{"formula": "boundary in a bicrystal of WC-type TaN twinned on (336̄4)", "xc": "PBEsol + Landauer transport", "remark": "the same calculation in r2SCAN missed its lab check on pure metals' clean boundaries; a lower structure may exist; sensitive to the cell, as the crystal has few channels", "specific resistance [fΩ m²]": 52.4, "mean electron reflection probability [%]": 68.8, "Landauer conductance per area [×10¹⁵ S/m²]": 0.01311}